reaction MoCp2Cl2* → MoCp2Cl* + Cl* on Mo(110) precovered with 14.3 Zn per nm², slab cell with a surface area of 1.75 nm² / harmonic transition-state theory on r2SCAN+rVV10//rev-vdW-DF2 (remark: the same calculation in rev-vdW-DF2 missed its lab check on clean surfaces' barriers; may be too fast, as any rise to the separated fragments isn't counted) / log10 of the rate constant of the forward reaction in s⁻¹ at 200 °C 13.0 / log10 of the rate constant of the forward reaction in s⁻¹ at 300 °C 13.1 / log10 of the rate constant of the forward reaction in s⁻¹ at 400 °C 13.1 / log10 of the reactive sticking probability at 300 °C 0.0
lanthanum-doped HfO$_{2}$ in the polar Pca2_1 phase, La on 6.25% of cation sites with compensating V_O on 1.56% of O sites, (001) film, +1% biaxial strain, one Hf$_{30}$La$_{2}$O$_{63}$ SQS, lowest-barrier unconstrained switching path found, 32 f.u. / LDA (remark: not checked against measurements) / ΔE$_{sw}$ (switching barrier) 34.5 meV per formula unit
a-In–Ga–Zn–O with cation ratio In:Ga:Zn = 2:1:3, In atom (with a share of the trapped electrons; neighbours O at 2.16, 2.18, 2.23 and 2.39 Å; nearest metal Zn at 2.67 Å; 2.56 Å from the defect) at an O vacancy holding one H (charge -1; as H on metal; the missing O was bonded to 3 In; nearest metals In at 2.1 Å, In at 2.6 Å, In at 2.6 Å, Ga at 2.6 Å and Ga at 3.1 Å) / HSE06 on r2SCAN geometries (remark: such values missed their lab check, which had only other elements; a learned potential made the glass; the structure isn't a minimum in HSE06; it may ionize in a larger cell; metals trap two of the electrons, and in HSE06 such forms are almost never as stable as charge +1) / ¹¹⁵In quadrupolar coupling constant C_Q -335 MHz / electric field gradient asymmetry parameter 0.35
A-lanthanum(III) oxide, N on the O site paired with F on the O site, charge 0, at a 6-fold site of O and a 4-fold site of O, Cs symmetry, atom: the defect's N, with 4 La as neighbours / r2SCAN / on-site force constant along the stiffest axis (all other atoms fixed) 12.8 eV/Å² / on-site IFC (intermediate axis, other atoms fixed) 11.7 eV/Å² / minimum principal value of the onsite force-constant tensor Φ$_{ii}$ (all other atoms clamped) 8.56 eV/Å²
Nb-doped MgZnO$_{2}$ (Pmc2₁) with 3.12% of the Zn sites replaced by Nb (6.6×10²⁰ cm⁻³), ordered alloy, neutral dopants in a periodic supercell, undoped r2SCAN lattice parameters, without SOC / TASK on r2SCAN geometries (remark: not checked against measurements; one dopant per cell can't show mixed charge states) / number of free electrons per dopant atom 1
monoclinic hafnium dioxide [P2$_{1}$/c], Li interstitial paired with Lu on the Hf site, lowest formation energy configuration for each q / HSE06 (remark: the supercell may bias an open shell's anisotropy; it may have changed its form; not checked against measurements) / Fermi level above E$_{V}$ at which the stable charge state changes between +1 and 0, for a hydrostatic volume change of +1.5% 0.343 eV / defect level E(+1/0) − E$_{v}$, uniaxially stressed along [100] to -1% strain 0.305 eV
InAl$_{7}$N$_{8}$ [Cm], Pt interstitial, ordered alloy, at μ_Pt = -1.88 eV with the elemental reference set to zero / r2SCAN with HSE06 band edges (remark: a lower state may be missing; an unsure finite-size correction; not checked against measurements) / formation energy E$_{f}$ of the defect with charge +4 for a Fermi level at the top of the valence band 3.81 eV / formation energy E$_{f}$ of the defect with charge +3 for a Fermi level at the top of the valence band 4.44 eV / formation energy E$_{f}$ of the defect with charge +2 for a Fermi level at the top of the valence band 4.99 eV
aqueous cleavage of the Si-N bond of Si(OPO(OH)2)(OH)2-NHSiH3 (a cluster model of nitride in phosphoric acid) by HF2⁻ with NH4⁺, 3 additional explicit water molecules, 1 M preassociated etchant, associative pathway / B3LYP-D4/C-PCM (remark: this method missed its lab check; ωB97M-V's Si-N barriers are far below those from measured etch rates) / free-energy increase ΔG at 25 °C between the two states identified by ωB97M-V as setting the barrier -0.6 kJ mol⁻¹
h-boron nitride [P6$_{3}$/mmc], O on the N site paired with Mg on the B site, at the measured lattice, charge -1, spin 1/2, about Cs symmetry, nucleus: N with 3 B at 1.45 to 1.50 Å, 4.05 Å from the atom with the most spin, mean of 2 alike / r2SCAN on HSE06 geometries (remark: in a test radical the isotropic part was over 25% off the all-electron value) / ¹⁴N Fermi contact hyperfine constant 1.31 MHz / dipolar hyperfine coupling T of ¹⁴N (A∥ = A$_{iso}$ + 2T) 0.20 MHz
SnS-type Sn$_{2}$STe monolayer, SnS side up and SnTe side down, relaxed from a polar initial structure / r2SCAN (remark: not checked against measurements) / armchair lattice parameter a$_{ac}$ 4.811 Å / lattice constant along the zigzag direction 4.203 Å / thickness d (outermost atomic plane to outermost atomic plane) 2.86 Å / polar cation displacement along the armchair direction 0.522 Å / in-plane polarization P_2D 365 pC/m / electrostatic potential difference (top vacuum minus bottom vacuum) 0.040 V
bare C54-TiSi2(001), Hf atom (bonded to H, 3 N and C, and to 2 Si of the surface) of intact adsorbed HfCp(NMe2)3, coverage 0.64 per nm² / r2SCAN+rVV10 (remark: the thin slab distorts; the surface is metastable, as it has a lower form; partly dissociated, with a bond stretched by over 18%; at best metastable, as a reacted form is lower) / interatomic distance between bonded Hf and H atoms 1.99 Å / shortest Hf–N bond length 2.06 Å / maximum Hf–N bond length 2.25 Å / interatomic distance between bonded Hf and C atoms 2.40 Å / min. Hf-Si bond length (to surface) 2.71 Å / max. Hf-Si bond length (adsorbate-substrate) 2.99 Å
α-cristobalite SiO$_{2}$(101) surface with 4.9 single silanol groups/nm², reaction O-Hf(OiPr)3* → O-Hf(OH)(OiPr)2* + MeCH=CH2 (alkene elimination; following O-H* + Hf(OiPr)4 → O-Hf(OiPr)3* + iPrOH; the grafted Hf is bonded to one O and one OH of the surface), A$_{cell}$ = 1.63 nm² / rev-vdW-DF2//r2SCAN+rVV10 (remark: not checked against measurements) / activation energy E$_{a}$ 1.52 eV / activation barrier for the reverse reaction, starting from the adsorbed products 0.99 eV
gaseous ZnCl2(py), name: dichloro(pyridine)zinc / binary-encounter-Bethe (BEB) theory on G0W0 levels//ωB97X-D3(BJ) (remark: not checked against measurements) / ionization rate constant K$_{iz}$ for Maxwellian electrons at T$_{e}$ = 2 eV 4.9e-16 m³/s / ionization rate constant K$_{iz}$ for Maxwellian electrons at T$_{e}$ = 3 eV 4.3e-15 m³/s / ionization rate constant K$_{iz}$ for Maxwellian electrons at T$_{e}$ = 5 eV 2.8e-14 m³/s / ionization rate constant K$_{iz}$ for Maxwellian electrons at T$_{e}$ = 10 eV 1.5e-13 m³/s
alpha-AlF$_{3}$ (01-12) slab with one surplus AlF$_{3}$ formula unit on the surface, ligand transfer F* + CCl4 → Cl* + CFCl3, which hands Cl to the added Al atom (originally bonded to 5 F), 1.92 nm² slab cell / ωB97M-V//r2SCAN+rVV10 (remark: r2SCAN+rVV10 missed its lab check on barriers; a higher saddle may lie on the way; the barrier may be largely the molecule's release from another site) / barrier height measured from the adsorbed state 1.49 eV / E$_{TS}$ relative to the separated reactants 0.81 eV
2H-MoTe$_{2}$:V (P63/mmc, [V] = 4.1×10²⁰ cm⁻³, 3.12% of Mo sites), bulk layered host at its undoped r2SCAN+rVV10 lattice constants, regularly spaced neutral dopants, without spin-orbit effects / r2SCAN on r2SCAN+rVV10 geometries (remark: not checked against measurements) / free-hole-to-acceptor ratio p/N$_{A}$ 1
tantalum disilicide [P6$_{2}$22], Rh in solid solution, Δμ$_{i}$ ≤ 0 and vacancy E$_{f}$ ≥ 0 as the only bounds on the rich limits, no limits from other compounds / PBEsol on r2SCAN geometries (remark: the same calculation in r2SCAN missed its lab check; this route is in doubt) / activation energy for Ta-vacancy-mediated diffusion at equilibrium under Ta-rich conditions, referenced to the most stable site 9.52 eV / equilibrium E$_{a}$ for Ta-vacancy-assisted diffusion from the ground-state site, Si-rich 6.81 eV